We ran DD-PBE0 on HSE06 geometries on interstitial As in zinc-blende GaAs (F-43m) (charge 0, spin 1/2, about Cs symmetry, nucleus: As with 4 Ga at 2.44 to 2.48 Å, 3.24 Å from the atom with the most spin, mean of 2 alike) (remark: the isotropic part lacks core polarization) and found that its ⁷⁵As isotropic hyperfine coupling constant a_iso is 132 MHz and its ⁷⁵As dipolar hyperfine coupling A_dip (A∥ = A_iso + 2A_dip) is 10.8 MHz. We ran LAK on N on O's site in a stack of orthorhombic Hf0.5Zr0.5O2 between W(001) electrodes with 6.0 more O per nm² (sheet concentration of 7.5×10¹³ cm⁻² in orthorhombic-phase Hf0.5Zr0.5O2, 9.1 Å from the electrode's outer atomic plane at interface 2, site with bonds to 2 Hf and 1 Zr) (remark: one site in one model) and found that its defect charge state in electronic equilibrium with the electrode is -1 e, its number of electrons the electrode gains from the defect, from Bader analysis is -0.41 and its q_B(N), the net Bader charge is -1.75 e. We ran transition-state theory on HSE06-D3(BJ)//r2SCAN+rVV10 on the etch step (*O)Si(CH3)3 + HF(g) → *OH + SiF(CH3)3(g) (HF breaking the last Si-O back bond) on SiO2(101) surface in the α-cristobalite phase with a silanol number of 4.9 OH/nm² (single silanols) (cell area 1.63 nm²) (remark: r2SCAN+rVV10 missed its lab check on barriers; a lower path may exist) and found that its log10 of the reaction rate per free site in s⁻¹ from the gas phase at 1 Torr and 25 °C is -13.9, its log10 of the reaction rate per free site in s⁻¹ from the gas phase at 1 Torr and 250 °C is -7.0, its log10 of the reaction rate per free site in s⁻¹ from the gas phase at 1 Torr and 600 °C is -3.3, its log₁₀[k(25 °C)/s⁻¹] for reaction from the adsorbed complex is -13.5, its log₁₀[k(250 °C)/s⁻¹] for reaction from the adsorbed complex is -2.1 and its log₁₀[k(600 °C)/s⁻¹] for reaction from the adsorbed complex is 4.0. We ran r2SCAN + SOC on CsAuCl3 (Pm-3m, cubic) (at the r2SCAN equilibrium geometry) (remark: without dispersion, so weakly bound layers or chains may lie too far apart) and found that its specific Sharvin conductance, (001) plane is 0.210 ×10¹⁵ S/m², its specific Sharvin conductance, (110) plane is 0.248 ×10¹⁵ S/m² and its specific Sharvin conductance, (111) plane is 0.259 ×10¹⁵ S/m².